tetragonal Sr2TiHfO6 (P4/mmm, no. 123) by DFT (PBE) (remark: doubtful) -> electron effective mass 0.67 m_e
tetragonal SrPbTi2O6 (P4/mmm, no. 123), uniaxial [001] strain of -3% by WC (remark: doubtful) -> electron effective mass 0.61 m_e
monoclinic Mg3CdZn4O8 (Pm, no. 6), [001], [010] shear strain component = +4.5% by DFT (PBE) -> electron effective mass 0.22 m_e
Mg2SnGeN4 (Pc) by DFT (PBE) -> electron effective mass 0.21 m_e